compound & symmetry & theory & remark & result \\
\hline
La2AgAl2 & C2/m & r²SCAN & metallic, and in good metals electrons carry most of the heat & ratio of bulk modulus to shear modulus 2.30; compressional wave velocity 3.73 km s⁻¹; v$_{t}$ 1.96 km s⁻¹; average sound speed v$_{avg}$ 2.19 km s⁻¹; θ$_{D}$ 219 K; minimum lattice thermal conductivity 0.48 W/m-K \\
Bi1 Lu1 O7 Ru2 & Imma, #74 & r²SCAN & - & energy above the ground-state hull 9 meV/atom; cohesive energy (E$_{coh}$) 5.37 eV/atom; density 8.74 g/cm3; formation energy per atom including spin-orbit coupling -1.774 eV/atom \\
Au1 Ba3 Zn3 & C2/m, #12 & r²SCAN & - & plasma energy 2.29 eV; root-mean-square Fermi velocity 2.90 ×10⁵ m/s; ρ$_{0λ}$ product 29.3 ×10⁻¹⁶ Ω m²; lowest free-carrier plasma energy 1.68 eV; plasma frequency along the direction where it is highest 2.63 eV; ρλ product along the best axis 22.5 ×10⁻¹⁶ Ω m² \\
1T-Nb$_{2}$CS$_{2}$ & - & r2SCAN+rVV10 & - & electron occupation of the 4d subshell per niobium atom 3.9; electron occupation of the 2p subshell per carbon atom 3.2; centroid of the occupied C 2p PDOS (E$_{F}$ = 0) -4.60 eV; electron occupation of the 3p subshell per sulfur atom 4.4; centroid of the occupied S 3p PDOS (E$_{F}$ = 0) -3.38 eV \\